Computed values

According to r²SCAN+rVV10, a free-standing (010) film of 6 cation layers cut from monoclinic (P21/c) ZrO2 (with 2 H2O taken up on each face per 27 Å² cell) (remark: not checked against measurements) has a surface relaxation of the metal-layer spacing d_1,2 compared with the bulk crystal (first layer outermost, mean of both surfaces) of 0.3 %, a surface relaxation of the metal-layer spacing d_2,3 compared with the bulk crystal (first layer outermost, mean of both surfaces) of 0.1 % and a surface relaxation of the metal-layer spacing d_3,4 compared with the bulk crystal (first layer outermost, mean of both surfaces) of 0.0 %. According to r²SCAN+rVV10, a free-standing (111) film of 5 cation layers cut from polar orthorhombic (Pca21) HfO2 (polar axis c, with 1 × (O²⁻ added on the positive face and O²⁻ taken off on the negative face) per 45 Å² cell) (remark: not checked against measurements) has a percentage change from bulk in the separation of cation layers 1 and 2 (labelled from the positively polarised face) of -0.6 % and a percentage change from bulk in the separation of cation layers 4 and 5 (labelled from the positively polarised face) of -0.5 %.